{"formula": "CsYSTe", "sg": "R3m, No. 160", "xc": "HSE06", "formation energy [eV/atom]": -1.79}
{"formula": "Ti3HfIn2", "sg": "P4/mmm", "xc": "LDA", "remark": "doubtful: it includes the strain energy of another functional's geometry", "formation energy [eV/atom]": -0.14}
{"formula": "RbMgAsBr5Cl", "sg": "P1", "xc": "r²SCAN+SOC", "formation energy [eV/atom]": -1.38}
{"formula": "ScFe", "sg": "Pm3̄m, No. 221", "xc": "LDA", "formation energy [eV/atom]": -0.14}
{"formula": "Na₂CaSiSe₄", "sg": "I4̄2m, No. 121", "xc": "PBEsol", "formation energy [eV/atom]": -1.11}
{"formula": "AgCuAl2O4", "sg": "P-6m2", "xc": "r2SCAN", "formation energy [eV/atom]": -2.24}
{"formula": "Ag₂PbGeS₂Se₂", "sg": "C2, No. 5", "xc": "LDA", "formation energy [eV/atom]": -0.30}
{"formula": "BaSrCdMoO6", "sg": "F-43m", "xc": "vdW-DF-C09", "formation energy [eV/atom]": -2.67}
{"formula": "BaSrZn4", "sg": "Imm2", "xc": "rev-vdW-DF2", "remark": "doubtful: it includes the strain energy of another functional's geometry", "formation energy [eV/atom]": -0.25}
{"formula": "Sc₂PtAg", "sg": "P4/mmm, No. 123", "xc": "MS2", "remark": "doubtful: it includes the strain energy of another functional's geometry", "formation energy [eV/atom]": -0.77}
{"formula": "NaSrGaF₆", "sg": "P312, No. 149", "xc": "r2SCAN", "formation energy [eV/atom]": -3.40}
{"formula": "IrPdCuGa", "sg": "F-43m", "xc": "optB88-vdW", "formation energy [eV/atom]": -0.26}
{"formula": "elpasolite Cs₂KGaF₆", "xc": "HSE06", "formation energy [eV/atom]": -2.95}
{"formula": "Sn₂MnTe₄", "sg": "C2/m, No. 12", "xc": "r²SCAN+rVV10", "remark": "doubtful: it includes the strain energy of another functional's geometry", "formation energy [eV/atom]": -0.29}
{"formula": "La4Te2Se2H3F", "sg": "Cm", "xc": "r2SCAN", "formation energy [eV/atom]": -2.00}
{"formula": "K5AuIBr3", "sg": "Cm", "xc": "r2SCAN", "formation energy [eV/atom]": -1.65}
{"formula": "Ti₄RhCu", "sg": "Cmmm, No. 65", "xc": "MACE-MPA-0 (machine-learned potential)", "formation energy [eV/atom]": -0.37}
{"formula": "Cs2ThSnS4", "sg": "P2/m", "xc": "r²SCAN+SOC", "formation energy [eV/atom]": -1.57}
{"formula": "Na₂AlH₅", "sg": "P4/mmm, No. 123", "xc": "PBEsol", "formation energy [eV/atom]": -0.16}
{"formula": "Pt3Zn", "sg": "I4/mmm", "xc": "PBEsol", "formation energy [eV/atom]": -0.26}
{"formula": "ordered BaTe₀.₂₅S₀.₇₅", "sg": "Pm3̄m, No. 221", "xc": "PBEsol", "formation energy [eV/atom]": -1.98}
{"formula": "Nb₂W₂O₁₁", "sg": "R3̄m, No. 166", "xc": "LAK", "remark": "doubtful: it includes the strain energy of another functional's geometry", "formation energy [eV/atom]": -2.65}
{"formula": "NbVAg₈", "sg": "Cmmm, No. 65", "xc": "r2SCAN", "formation energy [eV/atom]": 0.17}
{"formula": "AlPS₃Se", "sg": "P1, No. 1", "xc": "r2SCAN", "formation energy [eV/atom]": -0.65}